Simulation summary

triclinic ordered PdTe₀.₅Se₀.₅S in #1, 56% unlike-species pairs, P1 ordering by DFT (r2SCAN) (remark: doubtful: it includes the strain energy of another functional's geometry) -> relative energy E_rel (reference: P21 ordering) 3.181 meV atom⁻¹